First-principles data

Cs2As2P (Fmmm) | HSE06 | density 3.727 g/cm³ | mean distance to the nearest neighbour 2.856 Å | lattice constant a 9.646 Å | lattice constant b 10.42 Å | lattice constant c 15.84 Å | mean distance from As to its 2 nearest neighbours 2.325 Å